Computed values

Compound  System  Functional  Remark  Surface energy [J/m2]  measured
stishovite (SiO$_2$)  (001) face, thickness t = 6.7 Å  DFT-r2SCAN  doubtful: it includes the strain energy of another functional's geometry  3.11  SiO2 (amorphous): mean surface energy 0.259 J/m² (296 K, heat of solution)